Crystal, Space group, System, Functional, Calculated VBM–CBM gap [eV]
SrPd2Ga, "P6_3/mmc, no. 194", "(10-10) surface, 3.8 Å thick", HSEsol, 0.00